Computed values

TASK gives an oxygen vacancy with N added, close to the interface between Al<sub>2</sub>O<sub>3</sub> and As-terminated In<sub>0.5</sub>Ga<sub>0.5</sub>As(001) (in amorphous Al<sub>2</sub>O<sub>3</sub>, 1.0 Å from interface 1, where the upper (001) face of In<sub>0.5</sub>Ga<sub>0.5</sub>As, terminated by As, meets Al<sub>2</sub>O<sub>3</sub>) (remark: one site in one model; one charge is only metastable; the same calculation in HSE06 missed its lab check) a trap energy E<sub>T</sub> − E<sub>V</sub> for the +1/0 transition, with respect to the In<sub>0.5</sub>Ga<sub>0.5</sub>As valence band of -0.17 eV, a trap energy E<sub>T</sub> − E<sub>V</sub> for the +1/-1 transition, with respect to the In<sub>0.5</sub>Ga<sub>0.5</sub>As valence band of -0.29 eV and a trap energy E<sub>T</sub> − E<sub>V</sub> for the 0/-1 transition, with respect to the In<sub>0.5</sub>Ga<sub>0.5</sub>As valence band of -0.41 eV.